DFT results

An ordered monolayer of the amine C4H11N (R-NH2 → RNH2*, R = butyl) on bare Ti(0001) substrate was studied in rev-vdW-DF2 (remark: not checked against measurements; r2SCAN+rVV10's magnetism here may be an artefact; a small difference, which magnifies errors; at one density or more, without spin, though the layer may be magnetic), where its ΔE_rxn per additional molecule for a coverage change from 3.85 to 4.49 nm⁻² (exothermic if negative) equals -1.1 eV and its ΔE_rxn per additional molecule for a coverage change from 4.49 to 5.39 nm⁻² (exothermic if negative) equals -0.7 eV.

A Zn atom (bonded to 5 O; 3.57 Å from the defect) at an O vacancy holding two H (charge +2; as one H on metal and a hydroxyl; the missing O was bonded to 3 In and 1 Zn; nearest metals In at 2.0 Å, Zn at 2.3 Å, In at 2.4 Å, In at 2.8 Å and Zn at 2.8 Å) in amorphous In-Ga-Zn oxide (In:Ga:Zn = 2:1:3) was studied in LAK on r2SCAN geometries (remark: such values missed their lab check; a learned potential made the glass; the sign means little, as η is near 1), where its ⁶⁷Zn quadrupole coupling constant (C_Q) equals -15.0 MHz.